Computed values

lead titanium tin oxide Pb2TiSnO6 (No. 25), ε_biax = +0.75% in the (001) plane by PBEsol -> cell parameter a 4.028 Å, lattice constant b 7.995 Å, unit-cell edge length c 4.109 Å, crystallographic density D_x 8.495 g/cc, average nearest-neighbor distance ⟨d_NN⟩ 2.052 Å, shortest bond length from Pb to its first coordination sphere 2.499 Å
Al-Cu compound AlCu (No. 166) by PBE (remark: doubtful: it includes the strain energy of another functional's geometry) -> formation energy per atom -0.12 eV per atom; vs measured: AlCu (C2/m): formation enthalpy = -9.5 kcal/mol (298 K)
S3SeTe2Zn6 (No. 156) by LDA -> average electron effective mass 0.12 m_e
Ca2AuN (Fm-3m), at 2.5 GPa by r²SCAN -> average electron effective mass 0.16 m_e
CrO7Rb3Si2 (No. 15) by PBE+U -> formation energy per atom -2.62 eV per atom
cobalt nickel boride CoNi3B2 (No. 42), -1.5% strain applied along the [001] axis by PBE -> V/N 8.7 A^3/atom
niobium rhenium selenide NbReSe4 (No. 187) by rev-vdW-DF2 -> V/N 21.0 A^3/atom
barium tin oxide BaSn3O4, sheet by HSE06 (remark: doubtful) -> E_vac − E_VBM 5.90 eV